First-principles data

formula, symmetry, case, functional, remark, result
monoclinic HfO2, P21/c, "Cr on Hf's site, charge 0, spin 1, about C1 symmetry, nucleus: O with 1 Cr at 1.80 Å and 2 Hf at 2.14 to 2.18 Å, 1.8 Å from the atom with the most spin", HSE06, -, isotropic ¹⁷O hyperfine coupling a 6.00 MHz; axial ¹⁷O hyperfine coupling b (A∥ = a + 2b) -6.28 MHz; quadrupole coupling eQVzz/h of ¹⁷O -3.23 MHz; field-gradient asymmetry η 0.59; net spin on the atom (in its Voronoi cell) -0.037 electrons; net s spin on the atom (in its PAW sphere) -0.002 electrons
alpha-quartz SiO2, P3221, "C on O's site next to Sn on Si's site, charge +1, spin 1/2, about C1 symmetry, nucleus: O with 2 Si at 1.62 Å, 3.04 Å from the atom with the most spin", HSE06, this charge is never the stable one, isotropic ¹⁷O hyperfine coupling a -9.48 MHz; axial ¹⁷O hyperfine coupling b (A∥ = a + 2b) -1.08 MHz; quadrupole coupling eQVzz/h of ¹⁷O -6.15 MHz; field-gradient asymmetry η 0.07; net spin on the atom (in its Voronoi cell) 0.006 electrons; net s spin on the atom (in its PAW sphere) 0.001 electrons
α-Al2O3, R-3c, "Y on Al's site, charge +1, spin 1/2, about C1 symmetry, nucleus: O with 3 Al at 1.86 to 1.95 Å and 1 Y at 2.14 Å, 2.25 Å from the atom with the most spin", DD-PBE0 on HSE06 geometries, -, isotropic ¹⁷O hyperfine coupling a -45.9 MHz; axial ¹⁷O hyperfine coupling b (A∥ = a + 2b) -31.9 MHz; quadrupole coupling eQVzz/h of ¹⁷O -2.86 MHz; net spin on the atom (in its Voronoi cell) 0.182 electrons